tetragonal tungsten silicide (WSi$_{2}$) (I4/mmm, No. 139), migration of the hydrogen interstitial, (001) in-plane diffusion, highest-lying saddle configuration, hydrogen neighboured by 2 Si and 1 W by r2SCAN => Bader charge on H -0.79 e, QTAIM atomic basin volume of H 4.3 Å3
V_OH defect (one H inside an O vacancy) in a-In-Si-Zn-O with In:Si:Zn = 3:1:2, q = 0, H–In = 1.77 Å, H–Zn = 1.92 Å, nearest O at 2.42 Å from H by r2SCAN (remark: a learned potential made the glass) => Bader charge on H -0.33 e